DFT results

We ran rev-vdW-DF2 on the band of the bend of NH bonded to two Si (the lower in wavenumber of 2 such; one mode per cell) at the reacting site after the step N-H* + N-Hf(NH2)3* → (N)2Hf(NH2)2* + NH3 (earlier: HfCl4 binds at N-H and loses Cl as HCl, then NH3 replaces the grafted group's Cl with NH2, releasing HCl (three times)) on β-Si3N4(0001) with 6.0 NH2 and 6.0 NH per nm² (1.5 nm² cell) (remark: such values missed their lab check in r2SCAN+rVV10; the product may have lower forms; less sure, as it couples to atoms that were held) and found that its harmonic wavenumber is 694 cm-1.

We ran r²SCAN+rVV10 on a gain peak (mostly the rock of CH3 bonded to N) in the infrared difference spectrum (after less before, reacting groups only, field normal to the surface, 20 cm-1 line width) of the step Zr-O-H* + Hf(NMe2)4 → Zr-O-Hf(NMe2)3* + HNMe2 (earlier: ZrCl4 binds at O-H and loses Cl as HCl, then H2O replaces the grafted group's Cl with OH, releasing HCl (three times)) on hydroxylated (101) face of α-cristobalite SiO2 with 4.9 OH nm⁻² present as single silanols (1.6 nm² supercell) (remark: such values missed their lab check in r2SCAN+rVV10; the product may have lower forms) and found that its harmonic wavenumber is 1281 cm-1.